Formula & Symmetry & Method & Electrons per atom (filled shells, Br 4p) & Band centre from the valence band top (filled shells, Br 4p) [eV] \\
\hline
Ba$_2$(PO$_4$)Br & P2$_1$/c, No. 14 & DFT-r2SCAN & 5.8 & -0.87 \\